DFT results

HSE06 predicts that a nitrogen–silicon divacancy (Vac_N–Vac_Si) in beta-Si3N4 (#176) (charge +1, spin 1, on the N site with 3 Si at a mean 1.73 Å, about C1 symmetry, nucleus: N with 2 Si at 1.71 to 1.72 Å, 3.02 Å from the atom with the most spin) has a ¹⁴N Fermi contact hyperfine constant of 17.8 MHz, a ¹⁴N dipolar HFCC A_dip (A∥ = A_iso + 2A_dip) of 18.4 MHz, a ¹⁴N nuclear quadrupole coupling constant of 4.55 MHz, a quadrupole asymmetry parameter of 0.55, an atomic spin population (Voronoi partitioning) of 0.780 electrons and a s-projected spin magnetization within the atom's PAW sphere of 0.022 electrons.